Within r²SCAN+rVV10, VSe2 (vanadium diselenide) (space group P-6m2) is found to have an electron DOS mass mde of 2.8 m_0, a conduction band effective density of states Nc at 300 K of 1.2e+20 cm⁻³, a separation between the lowest conduction band and the next one of the same spin of 0.00 eV, an E_CBM(opposite spin) − E_CBM of 0.02 eV, an effective mass (holes) of 2.2 m_0 and a hole density-of-states effective mass of 1.4 m_0. Within r²SCAN+U, Li3Cr2TiO6 (space group P-1) is found to have an electron DOS mass mde of 4.6 m_0, a conduction band effective density of states Nc at 300 K of 2.5e+20 cm⁻³, a separation between the lowest conduction band and the next one of the same spin of 0.21 eV, an effective mass (holes) of 5.6 m_0, a hole density-of-states effective mass of 10 m_0 and a NV (300 K) of 8.5e+20 cm⁻³.